First-principles data

formula  symmetry  case  functional  theoretical smallest direct gap [eV]
Ga₂NP(11-20)  No. 160  5.3 Å thin film  PBE+D3(BJ)  0.832